First-principles data

PdIn (B₂) with In richness of 0.15 was studied in PBE (five facets), where its contribution of the dominant facets to the total surface area equals 85.9 %. PtAl2 (C1) at Al richness 0.7 was studied in PBE (five facets), where its contribution of the dominant facets to the total surface area equals 72.1 %, its Φ_avg equals 4.22 eV, its spread in electron work function (EWF) equals 109 meV and its mean value of the surface stress equals -0.952 N/m. Within PBE (five facets), ZrC (B₁) with C richness of 1 is found to have a contribution of the dominant facets to the total surface area of 99.9 % and a mean value of the surface stress of 2.78 N/m. Within PBE surface energies in the Wulff construction, L12-structured Ir₃Ta with the Ta-richness parameter set to 0.35 is found to have a contribution of the dominant facets to the total surface area of 57.2 %.